Simulation summary

perovskite cell of 4 SrTiO3 units with 3 of its strontium atoms replaced by barium, lowest arrangement found, (111) film at -2% biaxial strain, space group Pm
functional: r2SCAN+rVV10
remark: not checked against measurements; for one orientation of the dopants
mean Ba–X distance (X = bonded atom): 2.789 Å
minimum bond length around Ba: 2.745 Å
ECoN(Ba): 11.9
maximum displacement of barium atoms from their ideal sites: 0.07 Å
mean Sr–X distance (X = bonded atom): 2.752 Å
minimum bond length around Sr: 2.704 Å

perovskite BaZrO3, (111) film at -2% biaxial strain, space group P-1
functional: r2SCAN+rVV10
remark: not checked against measurements; its symmetry isn't settled
mean Ba–X distance (X = bonded atom): 2.920 Å
minimum bond length around Ba: 2.805 Å
ECoN(Ba): 11.5
maximum displacement of barium atoms from their ideal sites: 0.01 Å
mean Zr–X distance (X = bonded atom): 2.085 Å
minimum bond length around Zr: 2.082 Å

(110) boundary between ferroelectric domains with polarizations 180° apart in tetragonal BaTiO3, with a and b clamped to SrTiO3
functional: r2SCAN+rVV10
mean Ba bond length in the bulk-like region of a domain: 2.825 Å
mean Ti bond length in the bulk-like region of a domain: 2.001 Å
average bond length of Ba at the domain wall: 2.824 Å
average bond length of Ti at the domain wall: 2.000 Å
mean bond length about Ba atoms at the energy maximum along the wall-migration path: 2.823 Å
mean bond length about Ti atoms at the energy maximum along the wall-migration path: 1.998 Å